vanadium ditelluride (P6$_{3}$mc) by rev-vdW-DF2 (remark: doubtful: the average over energy may be far from the value at the Fermi level itself, and can even change the other way) -> N(E) within ~0.2 eV of E$_{F}$ 0.665 states/eV per atom
LuFeNSe (P4/mmm) by GGA-PBEsol (remark: not the ground state) -> N(E) within ~0.2 eV of E$_{F}$ 0.991 states/eV per atom, average band velocity magnitude at E$_{F}$ 2.476 10⁵ m/s, spin polarization around the Fermi energy -67.79 %, G$_{VRH}$ 59.54 GPa, VRH Young's modulus 152.5 GPa, elastic stiffness constant C$_{11}$ 274.7 GPa